## F<sub>8</sub>MnRb<sub>2</sub> in Pnma
r²SCAN+rVV10 results
bulk modulus: 28 GPa

## OsRu<sub>3</sub> in P6<sub>3</sub>/mmc
r²SCAN results
bulk modulus: 362 GPa